trigonal AlSCl (P3m1), 2D slab, thickness of 3 layers / vdW-DF-C09 (remark: doubtful) / ionisation energy 7.5 eV
orthorhombic AuPd₄W(110) surface (Pmmm), t_film = 4.5 Å / HSE12 / calculated band-gap energy 0.0 eV